At the SOGGA level, Ir16NiPt [C2/m] (remark: doubtful: it includes the strain energy of another functional's geometry) shows an enthalpy of mixing ΔH$_{mix}$ from the I4/mmm end members Ir$_8$Pt and Ir$_8$Ni of 0.363 meV/atom.